Simulation summary

NiAuF6 in P-3, #147 by PET-OMat-S (machine-learned potential) -> Hill-averaged shear modulus G_H 14.36 GPa, VRH-averaged elastic modulus E 36.04 GPa, ω_max(Γ) of the simulation cell 543.1 cm⁻¹, E − E(R-3 ordering) 43.03 meV atom⁻¹, VRH Poisson's ratio 0.255, speed of sound (longitudinal, polycrystalline) 2.842 km/s
CeLi2In in P4/mmm, +4.5% shear strain between [001] and [100] by PET-OMat-S (machine-learned potential) -> total energy per atom referenced to zero strain 4.337 meV atom⁻¹, shear stress σ_s 1.360 GPa
PtAl3 in P63/mmc by HSE06 hybrid DFT -> formation enthalpy -0.6 eV atom⁻¹
HfCrF6 in I4/mmm, #139 by DFT-LDA (remark: doubtful: the gap is so narrow that the bands may be crossed or inverted) -> calculated energy band gap 0.1 eV